Calculated properties

Ru(0001), with a full layer of H in fcc hollows, C atom (bonded to 2 H, O and C; one of 3 alike) of intact adsorbed (3-aminopropyl)triethoxysilane, coverage 0.63 per nm² by RPBE ΔSCF on r²SCAN+rVV10 geometries (remark: its lab check passed, but had no case like this; at best metastable, as a reacted form is lower) → BE(C 1s) relative to the Fermi edge with single-line experimental calibration 286.35 eV
amorphous SiO2 between Mo(110) electrodes with 1.8 more O per nm², Si atom (bonded to 4 O at 1.57 to 1.67 Å; 3.0 Å from the defect's centre; 4.5 Å into the amorphous SiO2 from the electrode's outer plane) at Mg on Si's site (3.2 Å into the amorphous SiO2 from the electrode's outer plane) in a stack by PBEsol ΔSCF on r²SCAN geometries (remark: atoms' shifts narrowly missed their lab check; one small model of the interface; the stack has a lower, rebuilt form; includes a wider rearrangement of the stack; the shift's zero is unsure by a few tenths of an eV; the frozen core made Si's shifts 12% too large in test molecules) → Si 2p core-level shift relative to the mean binding energy 3 to 5.5 Å from the metal in defect-free amorphous SiO$_2$ -0.47 eV, initial-state component of the Si 2p CLS vs. the mean line in defect-free a-SiO$_2$ at 3–5.5 Å from the metal -0.54 eV, final-state contribution to the Si 2p core-level shift relative to the average line 3 to 5.5 Å from the metal in defect-free amorphous SiO$_2$ 0.07 eV
the gas-phase dissociative electron attachment e⁻ + CoCp(CO)(NMe3) → CoCp(NMe3)⁻ (as loosely held pieces) + CO by r²SCAN-D4//ωB97X-D3(BJ) (remark: not checked against measurements; a ground state's spin is unsure) → thermochemical threshold E$_{th}$(0 K) 2.10 eV
the product complex of the gas-phase abstraction Zn(C2H5)2 + O → Zn(C2H4)(C2H5) + OH, triplet by PBE0-D3(BJ)//ωB97X-D3(BJ) (remark: not checked against measurements) → 298 K enthalpy referenced to the isolated reactants -209.8 kJ mol⁻¹
gaseous ClNO, name: nitrosyl chloride by binary-encounter-Bethe (BEB) theory on G0W0 levels//ωB97X-D3(BJ) (remark: not checked against measurements) → total electron ionization cross section at 12 eV 0.0785 Å², total electron ionization cross section at 15 eV 0.906 Å², total electron ionization cross section at 20 eV 2.14 Å², total electron ionization cross section at 30 eV 4.19 Å², total electron ionization cross section at 50 eV 6.02 Å², total electron ionization cross section at 70 eV 6.50 Å²
Pt adatom on Pd(100) by RPBE (remark: the same calculation in r2SCAN+rVV10 missed its lab check on metal adatoms; the slab's magnetism may be an artefact) → adatom binding energy relative to the free atom (negative = bound) -4.025 eV
near-interface V_O for SiO$_2$ on polar 4H-SiC faces, model 3, 3.8 Å into the amorphous SiO2 from interface 1, the Si face, (0001), of 4H-SiC against SiO2, at a site bonded to 2 Si, Fermi level at the VBM of 4H-SiC, against O2 molecules by HISS (remark: one site in one model; not checked against measurements) → formation energy (q = 0) 6.08 eV
Re_5 on clean Ta-terminated θ-TaN(0001), unreacted with the surface by PBEsol (remark: the same calculation in r2SCAN+rVV10 missed its lab check; a larger cell may hold a lower, longer shape) → energy of the non-flat (heaped or upright) geometry referenced to the flat-lying geometry 1.60 eV
the reaction Si3H8* → SiH3SiHSiH3* + H* on Si-terminated PtSi(011) (axes b < a < c) precovered with 6.3 Cl per nm², 1.58 nm² cell by rev-vdW-DF2 (remark: the surface itself rearranges) → length of the breaking Si-H bond in the transition state 1.97 Å, magnitude of the TS imaginary frequency with the slab atoms held fixed 313 cm^-1, q$_{Bader}$(ads) at the TS 0.34 e, zero-point energy contribution to the forward activation barrier -0.02 eV
the gas-phase protolysis MoH2(EtCp)2 + HI → MoH2(EtCp)I + EtCpH, EtCpH: 1-ethylcyclopentadiene by ωB97M-V//ωB97X-D3(BJ) (remark: this method missed its lab check on transition metals' reaction enthalpies) → molar reaction enthalpy Δ$_r$H at T = 298 K 134.2 kJ mol⁻¹, Δ$_r$G(100 °C, 1 bar) 110.5 kJ mol⁻¹, Δ$_r$G(200 °C, 1 bar) 104.3 kJ mol⁻¹, Δ$_r$G(300 °C, 1 bar) 98.4 kJ mol⁻¹, Δ$_r$G(400 °C, 1 bar) 92.6 kJ mol⁻¹
amorphous In-Ga-Zn oxide (In:Ga:Zn = 1:2:1), O atom (neighbours Ga at 1.91 Å (which has 4 O), Ga at 1.92 Å (4 O), In at 2.28 Å (5 O), In at 2.38 Å (6 O)), defect-free, quenched sample 5 by r²SCAN ΔSCF (remark: not checked against measurements; a learned potential made the glass) → oxygen 1s core-level binding energy minus its mean value in the film without defects 0.66 eV
4H-SiC (P63mc), O on C's site next to Sc on Si's site, 4H polytype, charge +1, on the C site with 4 Si at 1.88 to 1.90 Å and the Si site with 4 C at 1.88 to 1.89 Å, atom: C with 3 Si at 1.83 Å and 1 Sc at 2.09 Å, 2.1 Å from the defect by PBEsol ΔSCF on r²SCAN geometries (remark: such values missed their lab check) → C 1s BE shift referenced to the same crystallographic site in the pristine host -0.55 eV, C 1s BE shift referenced to the mean over C sites in the pristine host -0.57 eV